Task: estimate the DFT-r2SCAN result for Ta₂ZnGa₅ (space group No. 115) (remark: −1.06 eV on another face).
Answer: meta-GGA (r2SCAN) adsorption energy for *N -1.35 eV

Q: What does DFT-r2SCAN give for the (100) surface of barium manganese arsenide (BaMn₂As₂) (space group No. 139) (slab: large)?
A: The meta-GGA (r2SCAN) adsorption energy for *N is -0.41 eV.

Task: estimate the DFT-r2SCAN result for the (011) surface of La₃Mn₄Sn₄ (space group No. 71) (slab: large).
Answer: meta-GGA (r2SCAN) adsorption energy for *N 0.18 eV, meta-GGA (r2SCAN) adsorption energy for *O -1.60 eV and E_ads(N) − E_ads(O) (r2SCAN) 1.79 eV

Q: What does DFT-r2SCAN give for the (110) surface of Zr3Te (space group I-4)?
A: The meta-GGA (r2SCAN) adsorption energy for *N is -2.88 eV.

Task: estimate the DFT-r2SCAN result for the (0001) surface of Mn₂GaC MAX phase (space group No. 194) (slab: large).
Answer: meta-GGA (r2SCAN) adsorption energy for *N -0.43 eV, meta-GGA (r2SCAN) adsorption energy for *O -1.24 eV and E_ads(N) − E_ads(O) (r2SCAN) 0.815 eV

Q: What does DFT-r2SCAN give for the (111) surface of GdSn₃ (space group No. 221) (slab: large)?
A: The meta-GGA (r2SCAN) adsorption energy for *N is 0.47 eV.

Task: estimate the DFT-r2SCAN result for the (111) surface of L12 TaCo3 (space group Pm-3m) (slab: large).
Answer: meta-GGA (r2SCAN) adsorption energy for *N -1.06 eV

Task: estimate the DFT-r2SCAN result for the (110) surface of Co₂MnGa (space group No. 123) (slab: large).
Answer: meta-GGA (r2SCAN) adsorption energy for *N -1.16 eV, meta-GGA (r2SCAN) adsorption energy for *O -0.68 eV and E_ads(N) − E_ads(O) (r2SCAN) -0.48 eV